Simulation summary

RPBE ΔSCF on r2SCAN+rVV10 geometries gives a surface Ta atom (bonded to 10 Ta, and to 2 Si of the adsorbate; level with the adsorbate-free surface's top heavy atom) beside the adsorbed product of the step Si2H6 → SiH3* + SiH3* on adsorbate-free Ta (110) facet (coverage 0.81 per nm²) (remark: its lab check passed, but had no case like this; the product may have lower forms) a Ta 4f7/2 core-level binding energy relative to EF (calibrated against one experimental peak) of 21.62 eV and a ΔBE(Ta 4f7/2) vs. the substrate peak of 0.06 eV.